{"formula": "gas-phase ion-pair formation e⁻ + SiMe3(OiPr) → SiMe3⁺ + OiPr⁻ + e⁻", "xc": "CCSD(T)//ωB97X-D3(BJ)", "remark": "not checked against measurements", "0 K thermochemical limit for the reaction [eV]": 9.63}
{"formula": "β-Ga2O3", "case": "nearest-neighbor Ca_{Ga}–Zn_{Ga} pair, charge -1, spin 1/2, on the Ga site with 4 O at a mean 1.84 Å and the Ga site with 6 O at a mean 2.00 Å, about C1 symmetry, nucleus: O with 3 Ga at 1.86 to 1.98 Å, 2.98 Å from the atom with the most spin", "xc": "DD-PBE0 on HSE06 geometries", "isotropic ¹⁷O HFCC [MHz]": -2.74, "anisotropic part b of the ¹⁷O hyperfine interaction (A∥ = a_iso + 2b) [MHz]": -4.22, "¹⁷O nuclear quadrupole coupling e²Qq/h [MHz]": 5.60, "Voronoi spin population of the atom [electrons]": 0.021}
{"formula": "interstitial Ga in a-SiCN:H with 21 at.% H", "case": "charge +2, Fermi level at mid-gap, mean over cells' lowest sites", "xc": "r2SCAN meta-GGA", "remark": "not checked against measurements; the glass is a bond-switching model; the guest binds to a flaw of the glass in some cells; the glass settled further in some cells", "dissolution energy relative to bulk Ga [eV]": 1.83, "solution energy relative to an isolated Ga atom [eV]": -1.01}
{"formula": "ZrSi2", "sg": "Cmcm, #63", "case": "interstitial O diffusion, in the fastest direction, along [100]", "xc": "PBEsol + harmonic transition-state theory on rescaled r2SCAN geometries and vibrations", "remark": "not checked against measurements; an unconverged hop may be higher; most of the impurity would be trapped at vacancies, so a measured diffusivity would be lower", "log₁₀ D (D in m²/s) at 100 °C": -14.6, "log₁₀ D (D in m²/s) at 400 °C": -10.9, "log₁₀ D (D in m²/s) at 800 °C": -9.1, "diffusion Ea (local Arrhenius slope, 400 °C) [eV]": 0.62, "common logarithm of the diffusion frequency factor D₀ in m²/s at 400 °C": -6.2}
{"formula": "dissociation of adsorbed Hf(CH3) into Hf* and CH3* on Hf/N-terminated HfN(100)", "xc": "rev-vdW-DF2", "remark": "this method puts whole depositions too far uphill", "energy of reaction with all species adsorbed separately [eV]": 0.68}
{"formula": "Al3Hf", "sg": "I4/mmm", "case": "free-standing 2.88 nm thick (001) film, D022 structure, 13 atomic layers, both faces Al-terminated", "xc": "PBEsol on rescaled r2SCAN geometries", "remark": "not checked against measurements", "excess energy with respect to bulk at 0 K with metallic aluminum as the reference for surplus atoms [eV/atom]": 0.101, "0 K surface excess energy per nominal area with a metallic Al reservoir for off-stoichiometric atoms [J m⁻²]": 1.37}
{"formula": "VSi2", "sg": "P6222", "case": "He migration by the interstitial mechanism, at the highest saddle for diffusion along [001], He next to 1 V and 1 Si", "xc": "r2SCAN meta-GGA", "Bader charge on He [e]": -0.17, "He Bader volume [Å3]": 3.6}
{"formula": "gaseous Rh(thd)(CO)2", "case": "name: dicarbonyl(2,2,6,6-tetramethyl-3,5-heptanedionato)rhodium", "xc": "binary-encounter-Bethe (BEB) theory on G0W0 levels//ωB97X-D3(BJ)", "remark": "not checked against measurements", "Maxwellian electron-impact ionization rate coefficient at Te = 2 eV [m³/s]": 1.2e-15, "Maxwellian electron-impact ionization rate coefficient at Te = 3 eV [m³/s]": 9.1e-15, "Maxwellian electron-impact ionization rate coefficient at Te = 5 eV [m³/s]": 5.8e-14, "Maxwellian electron-impact ionization rate coefficient at Te = 10 eV [m³/s]": 3e-13}